Crystal & Space group & System & Theory & Remark & E_surf [J m-2] \\
\hline
tetragonal Al8Au (001) & I4/mmm & 6.0 Å film & r2SCAN meta-GGA & - & 1.1 \\
monoclinic KHO (010) & P2_1/c & 3.9 Å film & DFT (PBEsol) & - & 0.2 \\
Hf3NiGe2 & Pnma & (001) surface, 10.2 Å film & r2SCAN meta-GGA & - & 1.9 \\
monoclinic Ga4InP4As (010) & Cm & 5.9 Å film & r²SCAN+SOC & doubtful: it includes the strain energy of another functional's geometry & 0.9 \\